First-principles data

r2SCAN run on amorphous InGaZnO4, O atom (bonded to 1 Ga and 3 Zn; 3.55 Å from the defect) at an O vacancy (charge +2; the missing O was bonded to 1 In, 1 Ga and 2 Zn; nearest metals Ga at 2.0 Å, Zn at 2.1 Å, Zn at 2.2 Å, In at 2.4 Å and Ga at 3.5 Å) (remark: not checked against measurements; a learned potential made the glass; without the cell's charged background, about 0.2 eV higher per unit of positive charge; with the core hole its sign may differ) finished: initial-state O 1s core-level binding energy shift relative to the O average in the defect-free film = 0.11 eV, initial-state contribution to the O 1s binding energy shift, referenced to the same atom with no defect present = 0.13 eV